Computed values

MnVO4 [Cmmm], Ti substituting for V, 25% Ti by DFT-r2SCAN => net spin magnetization integrated over the cell 15 μB, maximum atom-resolved spin moment 2.637 μB
Mg3In2SiO8 [No. 1], neutral indium-site vacancy (V(In)) (site 1 of 2), 28 atoms/cell by SCAN => net spin magnetization integrated over the cell 3 μB, maximum atom-resolved spin moment 0.629 μB
Ba2ZrTiO6 [Fm-3m], neutral Zr vacancy, 40-atom cell by revPBE (remark: doubtful: the moment doesn't fit the electron count, so bands are partly filled on this k-mesh) => net spin magnetization integrated over the cell 3.333 μB, maximum atom-resolved spin moment 0.338 μB
Be2Cd2HgTe5 [No. 8], arsenic on the tellurium site (As(Te)) (next to 1 Cd and 3 Hg), 1 of 15 replaced by vdW-DF2 (remark: doubtful: the moment doesn't fit the electron count, so bands are partly filled on this k-mesh) => net spin magnetization integrated over the cell 0.529 μB, maximum atom-resolved spin moment 0.105 μB
In5AlAs6 [No. 156], neutral arsenic-site vacancy (V(As)) (site 3 of 6), 36 atoms/cell by DFT-PBE (remark: doubtful) => net spin magnetization integrated over the cell 0.941 μB
ordered Mg0.4Cd0.6Te [No. 1], antimony on the tellurium site (Sb(Te)) (site 5 of 5), 1 of 15 replaced by LAK (remark: doubtful: the moment doesn't fit the electron count, so bands are partly filled on this k-mesh) => net spin magnetization integrated over the cell 0.553 μB, maximum atom-resolved spin moment 0.102 μB
tungsten trioxide (WO3) [No. 65], neutral copper in an interstitial position (Cu(i)), +0.75% biaxial strain in the (110) plane, 32-atom supercell by DFT-PBE (remark: doubtful) => net spin magnetization integrated over the cell 0.000 μB, maximum atom-resolved spin moment 0.000 μB
MnCr2S4 [I41/amd], In substituting for Mn, 1 in 4 by r2SCAN+rVV10 (remark: doubtful: the moment doesn't fit the electron count, so bands are partly filled on this k-mesh) => net spin magnetization integrated over the cell 9.889 μB, maximum atom-resolved spin moment 4.254 μB
β-tin nitride, gallium on the tin site (Ga(Sn)), 1 of 12 replaced by DFT-PBEsol (remark: doubtful: the cell isn't fully relaxed) => net spin magnetization integrated over the cell 0.091 μB, maximum atom-resolved spin moment 0.013 μB
InGa3Al2Sb6 [No. 156], neutral gallium-site vacancy (V(Ga)) (site 2 of 3), 36 atoms/cell by DFT-PBEsol (remark: doubtful: the moment doesn't fit the electron count, so bands are partly filled on this k-mesh) => net spin magnetization integrated over the cell 0.556 μB, maximum atom-resolved spin moment 0.076 μB
Na4AgCl5 [No. 12], tellurium on the chlorine site (Te(Cl)) (site 3 of 3), 1 of 15 replaced by DFT-PBEsol => net spin magnetization integrated over the cell 1 μB, maximum atom-resolved spin moment 0.424 μB
GaAl2N3 [No. 8], mercury on the aluminum site (Hg(Al)) (site 4 of 4), 1 of 12 replaced by DFT-PBEsol => net spin magnetization integrated over the cell 0.995 μB, maximum atom-resolved spin moment 0.170 μB
ordered MoS0.75Se1.25 [No. 156], niobium on the molybdenum site (Nb(Mo)) (site 1 of 4), 1 of 12 replaced by r2SCAN+D3(BJ) (remark: doubtful) => net spin magnetization integrated over the cell 0.153 μB, maximum atom-resolved spin moment 0.043 μB
ordered Ge0.5Si0.5S2 [No. 82], gallium on the germanium site (Ga(Ge)), 1 of 5 replaced by DFT-r2SCAN (remark: doubtful) => net spin magnetization integrated over the cell 0.955 μB
Na2NiO2 [No. 12], gold on the nickel site (Au(Ni)), 1 of 7 replaced by BLYP => net spin magnetization integrated over the cell 1 μB, maximum atom-resolved spin moment 0.373 μB
boron suboxide (B6O) [No. 166], nitrogen on the oxygen site (N(O)), dopant: N, 12.5% by DFT-PBEsol => net spin magnetization integrated over the cell 0.926 μB, maximum atom-resolved spin moment 0.171 μB
Al2InGaO6 [P-3m1], Cl substituting for O (next to 1 Al and 3 Ga), 16.7% Cl by DFT-PBE (remark: doubtful: the moment doesn't fit the electron count, so bands are partly filled on this k-mesh) => net spin magnetization integrated over the cell 0.518 μB, maximum atom-resolved spin moment 0.379 μB
Mg3ZnO4 [Cmmm], neutral Mg vacancy (site 1 of 2), 32-atom cell by DFT-PBEsol (remark: doubtful: the cell isn't fully relaxed) => net spin magnetization integrated over the cell 1.541 μB, maximum atom-resolved spin moment 0.130 μB
BiSb3Te6, P substituting for Te (site 1 of 6) in a sheet, 1 in 12 by DFT-PBE (remark: doubtful) => net spin magnetization integrated over the cell 0.167 μB, maximum atom-resolved spin moment 0.009 μB
InAl2P2As [No. 156], tin on the indium site (Sn(In)), 1 of 4 replaced by DFT-HSE06 (remark: doubtful) => net spin magnetization integrated over the cell 0.500 μB, maximum atom-resolved spin moment 0.016 μB
SrMg2FeH8 [No. 164], bismuth on the magnesium site (Bi(Mg)), 1 of 6 replaced by PW91 (remark: doubtful) => net spin magnetization integrated over the cell 0.326 μB, maximum atom-resolved spin moment 0.062 μB
Ruddlesden–Popper Sr3Ti2O7 [I4/mmm], Ta substituting for Ti, 1 in 4 by DFT-PBEsol (remark: doubtful) => net spin magnetization integrated over the cell 0.098 μB, maximum atom-resolved spin moment 0.125 μB
Sb2SSeI2 [Pmn21], neutral I vacancy (site 1 of 2), 24-atom cell by PBE+D3 (remark: doubtful) => net spin magnetization integrated over the cell 0.333 μB, maximum atom-resolved spin moment 0.089 μB
zinc metasilicate (ZnSiO3) [No. 155], aluminum on the silicon site (Al(Si)), dopant: Al, 12.5% by PW91 (remark: doubtful) => net spin magnetization integrated over the cell 0.131 μB, maximum atom-resolved spin moment 0.010 μB